{"compound": "Nb2O2(SO4)3", "space_group": "Pna21", "system": "Ta on Nb's site, site 4a at 0.06 0.12 0", "method": "DD-RSH-CAM", "(2+/+) CTL above the VBM [eV]": 0.98, "(2+/+) CTL below the CBM [eV]": 6.11, "(+/0) CTL above the VBM [eV]": 1.94, "(+/0) CTL below the CBM [eV]": 5.15}
{"compound": "GaAl2P3", "space_group": "Cc, no. 9", "system": "C substituting for P, site 4a at 0.38 0.25 0.63", "method": "r2SCAN with HSE06 band edges", "(0/-) CTL above the VBM [eV]": 0.08, "(0/-) CTL below the CBM [eV]": 2.21}
{"compound": "ordered Ga0.25Al0.75N", "space_group": "P-43m, no. 215", "system": "Nd substituting for Ga", "method": "r2SCAN with HSE06 band edges", "remark": "4f levels left out", "(+/0) CTL above the VBM [eV]": 0.85, "(+/0) CTL below the CBM [eV]": 3.78}
{"compound": "CuScS2", "space_group": "P3m1, no. 156", "system": "S self-interstitial", "method": "r2SCAN with HSE06 band edges", "remark": "further charges may be stable", "(0/2-) CTL above the VBM [eV]": 1.63, "(0/2-) CTL below the CBM [eV]": 0.26}
{"compound": "Zn3BeSe4", "space_group": "I-42m, no. 121", "system": "Se self-interstitial", "method": "HSE06", "(2+/+) CTL above the VBM [eV]": 0.14, "(2+/+) CTL below the CBM [eV]": 2.84, "(+/0) CTL above the VBM [eV]": 0.42, "(+/0) CTL below the CBM [eV]": 2.56}
{"compound": "tetragonal lead titanate", "space_group": "P4mm, no. 99", "system": "Fe interstitial", "method": "r2SCAN with HSE06 band edges", "remark": "further charges may be stable", "(4+/3+) CTL above the VBM [eV]": 0.28, "(4+/3+) CTL below the CBM [eV]": 2.78, "(3+/2+) CTL above the VBM [eV]": 1.38, "(3+/2+) CTL below the CBM [eV]": 1.68, "(2+/+) CTL above the VBM [eV]": 2.20, "(2+/+) CTL below the CBM [eV]": 0.86}
{"compound": "LaGaTe2", "space_group": "P21/m, no. 11", "system": "vacancy on the Te sublattice, site 2e at 0.72 0.25 0.93", "method": "r2SCAN+rVV10 with HSE06 band edges", "(2+/+) CTL above the VBM [eV]": 0.70, "(2+/+) CTL below the CBM [eV]": 0.82, "(+/0) CTL above the VBM [eV]": 0.72, "(+/0) CTL below the CBM [eV]": 0.80, "(0/-) CTL above the VBM [eV]": 0.97, "(0/-) CTL below the CBM [eV]": 0.55}
{"compound": "indium formate (C3H3InO6)", "space_group": "P63, no. 173", "system": "H self-interstitial", "method": "HSE06", "(+/-) CTL above the VBM [eV]": 3.98, "(+/-) CTL below the CBM [eV]": 2.82}
{"compound": "apatite-type Ba5V3O12F", "system": "O antisite on the F site", "method": "r2SCAN with HSE06 band edges", "remark": "further charges may be stable", "(0/-) CTL above the VBM [eV]": 2.61, "(0/-) CTL below the CBM [eV]": 3.08}
{"compound": "Tm6UO12", "space_group": "R-3, no. 148", "system": "U antisite on the Tm site", "method": "DD-RSH-CAM", "remark": "4f levels left out", "(3+/2+) CTL above the VBM [eV]": 1.40, "(3+/2+) CTL below the CBM [eV]": 3.90}
{"compound": "dehydroxylated pyrophyllite (Al2Si4O11)", "system": "N substituting for O, site 2i at 0.4 0.18 0.63", "method": "HSE06", "(0/-) CTL above the VBM [eV]": 2.21, "(0/-) CTL below the CBM [eV]": 3.91}
{"compound": "BaHfN2", "space_group": "P4/nmm, no. 129", "system": "vacancy on the Ba sublattice", "method": "HSE06", "remark": "further charges may be stable", "(-/2-) CTL above the VBM [eV]": 0.42, "(-/2-) CTL below the CBM [eV]": 1.87}
{"compound": "MgHgSn2P4", "space_group": "I-4", "system": "Mg vacancy", "method": "r2SCAN+rVV10 with HSE06 band edges", "remark": "further charges may be stable", "(2+/+) CTL above the VBM [eV]": 0.49, "(2+/+) CTL below the CBM [eV]": 0.85, "(+/2-) CTL above the VBM [eV]": 0.68, "(+/2-) CTL below the CBM [eV]": 0.67}
{"compound": "α-quartz silica", "system": "Ga substituting for Si adjacent to a Cu interstitial", "method": "r²SCAN", "(+/0) CTL above the VBM [eV]": 1.89}
{"compound": "ZnIn2SnP4", "space_group": "I-42m, no. 121", "system": "Al substituting for Sn", "method": "HSE06", "(0/-) CTL above the VBM [eV]": 0.03, "(0/-) CTL below the CBM [eV]": 1.42}
{"compound": "La3ZnAlS7", "space_group": "P63, no. 173", "system": "F substituting for S, site 6c at 0.1 0.58 0.27", "method": "HSE06", "remark": "further charges may be stable", "(+/-) CTL above the VBM [eV]": 2.79, "(+/-) CTL below the CBM [eV]": 0.52}